DFT results

bare Mo(110), ordered monolayer of the sulfonic acid C4H10O3S (R-SO3H → RSO3* + ½ H2, R = butyl), 4.09 molecules per nm², 2 per cell | rev-vdW-DF2 (remark: not checked against measurements) | SAM formation energy per molecule vs the unfunctionalized surface and gas-phase precursor (negative if exothermic): -2.77 eV | areal reaction energy ΔE/A (uncoated surface and gas as reference, ΔE < 0 favorable): -11.3 eV/nm² | Φ_bare: 4.84 eV
gaseous NbF5(OH2), name: aquapentafluoroniobium | binary-encounter-Bethe (BEB) theory on Hartree-Fock orbitals with an ωB97M-V threshold (remark: not checked against measurements; its ionization threshold is unsure; Hartree-Fock's electronic state may differ from DFT's) | electron-impact ionisation rate coefficient for Maxwellian electrons at kT = 2 eV: 1.2e-17 m³/s | electron-impact ionisation rate coefficient for Maxwellian electrons at kT = 3 eV: 2.5e-16 m³/s | electron-impact ionisation rate coefficient for Maxwellian electrons at kT = 5 eV: 3.6e-15 m³/s | electron-impact ionisation rate coefficient for Maxwellian electrons at kT = 10 eV: 3.4e-14 m³/s